Simulation summary

When a surface Si atom (bonded to 3 Si, and to B of the adsorbate; 0.2 Å below the adsorbate-free surface's top heavy atom) beside reacted B2H6 (rearranged) on adsorbate-free Si(100) with buckled Si-Si dimers in a p(2×2) arrangement (adsorbed at a surface density of 0.85 × 10¹⁴ per cm²) is calculated with HSE06 ΔSCF on r2SCAN+rVV10 geometries (remark: its lab check passed, but had no case like this; other products may be lower), the BE(Si 2p3/2) relative to E_vac of the surface prior to adsorption (single-line experimental calibration) is 104.15 eV and the Si 2p3/2 chemical shift referenced to the substrate's own Si 2p3/2 line is -0.14 eV.